Computed values

Calculations on K9Sb3H5F [P4mm] with r2SCAN+rVV10 yield a heat of formation of -0.7 eV per atom.